Calculated properties

Formula; Symmetry; System; Method; Remark; Result
Tl4TeSe; P21/m; -; r²SCAN+rVV10; -; "calculated direct band gap 0.90 eV; calculated energy gap including spin-orbit interaction 0.44 eV"
Pt12ZnGa3; P4/mmm; -; DFT-r2SCAN; -; "intensity reflection coefficient at 450 nm 65 %; intensity reflection coefficient at 550 nm 64 %; intensity reflection coefficient at 633 nm 60 %; intensity reflection coefficient at 650 nm 59 %"
Y6GeS5; C2/m; -; DFT-r2SCAN; -; "hyperbolic window width 0.00 eV; mean ε2 over 800–2500 nm (interband only, no Drude term) 4.6"
Ba3YAl8; R3m; -; DFT-r2SCAN; -; "CIELAB lightness L* 81; redness (a*) 0.00; color parameter b* 2; CIELAB chroma C* 2"
Ta3VRu2; P4/mmm; -; DFT-r2SCAN; -; bulk elastic modulus 249 GPa
Ti4CuAuN2; P-6m2; -; DFT-r2SCAN; -; ρλ product along the least favorable axis 49.6 ×10⁻¹⁶ Ω m²
LaPd5P; P4/mmm; -; DFT-r2SCAN; -; formation energy per atom -0.68 eV/atom
Ca5Au2; C2/c; -; DFT-r2SCAN; -; "elastic modulus c11 41.2 GPa; elastic modulus c12 19.5 GPa; elastic modulus c13 25.1 GPa; elastic modulus c22 47.9 GPa; elastic modulus c23 28.7 GPa; elastic modulus c33 51.4 GPa"
Hf2Co2Sn; Cmmm; -; DFT-r2SCAN; -; bulk elastic modulus 119 GPa
SnSbAsSe; R3m; 121Sb Mössbauer spectrum; r²SCAN+rVV10; -; "isomer shift (IS) at the Sb site relative to InSb -2.59 mm/s; Mössbauer quadrupole coupling of antimony 8.07 mm/s; principal component of the electric field gradient at the antimony site -18.4 ×10²¹ V/m²; asymmetry parameter η of the Sb EFG tensor 0.00"
TiRhAs; P-62m; -; DFT-r2SCAN; -; "CIELAB lightness L* 76; redness (a*) -1; color parameter b* 1; CIELAB chroma C* 1"
LiMgPaS4; Imma; -; DFT-r2SCAN; -; electron effective mass m* 6.50 m0
AcNpO5; Immm; -; DFT-r2SCAN; -; calculated minimum direct band gap with spin-orbit coupling 0.98 eV
Rb7H5Se; Cmcm; -; r²SCAN+rVV10; -; "rubidium 4p occupation number per atom 6.0; VBM-referenced center of mass of the occupied Rb 4p partial DOS -11.31 eV; hydrogen 1s occupation number per atom 1.6; VBM-referenced center of mass of the occupied H 1s partial DOS -1.28 eV; selenium 4p occupation number per atom 5.4; VBM-referenced center of mass of the occupied Se 4p partial DOS -0.64 eV"
LaUO2Cl2; P4mm; -; r²SCAN+U; -; "formation energy relative to the convex hull 0.0 meV/atom; mass density 6.90 g/cm³"
Sr2Ca6Ni; Fm-3m; -; DFT-r2SCAN; -; DOS(E_F) 0.59 per eV per atom
AgSn2; I4/mcm; 119Sn Mössbauer spectrum; DFT-r2SCAN; -; "Sn IS vs. CaSnO3 or SnO2 2.81 mm/s; Sn quadrupole splitting -0.30 mm/s; principal component of the electric field gradient at the tin site 3.58 ×10²¹ V/m²; asymmetry parameter η of the Sn EFG tensor 0.21"
Rh3PtB2; Pm; -; DFT-r2SCAN; -; "rhodium 4d occupation number per atom 8.2; occupied Rh 4d band center relative to the Fermi level -2.77 eV; platinum 5d occupation number per atom 8.8; occupied Pt 5d band center relative to the Fermi level -3.84 eV; boron 2p occupation number per atom 2.4; occupied B 2p band center relative to the Fermi level -4.70 eV"
Tm6SeO12; R-3; -; DFT-r2SCAN; 4f levels left out; "formation energy relative to the convex hull 0.0 meV/atom; mass density 9.00 g/cm³"
NaLa2RhO6; P21/c; -; DFT-r2SCAN; -; total magnetic moment per atom 0.20 μB/atom
CaAgBiSe3; P21/m; -; DFT-HSE06; -; "calculated direct band gap 1.77 eV; calculated energy gap including spin-orbit interaction 0.96 eV; calculated minimum direct band gap with spin-orbit coupling 1.05 eV"
NbW2Se2S4; R3m; -; r²SCAN+rVV10; -; "4d-projected local density of states at the Fermi level per eV per niobium atom 0.27; 5d-projected local density of states at the Fermi level per eV per tungsten atom 0.034; 4p-projected local density of states at the Fermi level per eV per selenium atom 0.050; 3p-projected local density of states at the Fermi level per eV per sulfur atom 0.009"
RbLiTlBi; R3m; -; r²SCAN+rVV10; -; "VBM-referenced center of mass of the occupied Bi 6s partial DOS -10.48 eV; bismuth 6p occupation number per atom 4.0; VBM-referenced center of mass of the occupied Bi 6p partial DOS -1.70 eV"
Mn2RuAs; F-43m; -; DFT-r2SCAN; -; total magnetic moment per atom 0.00 μB/atom